Computed values

PBEsol gives HfO2: monoclinic HfO2 with 3 H added, in charge state +1, structure 283c1d an energy referenced to the starting point of -1.20 eV.

PBEsol gives SiO2: α-quartz with 2 O added, structure bdc5cf an energy referenced to the starting point of -2.28 eV.

PBEsol predicts that Si: silicon with 1 F and 2 Si added, structure 29ef24 has an energy referenced to the starting point of -1.55 eV.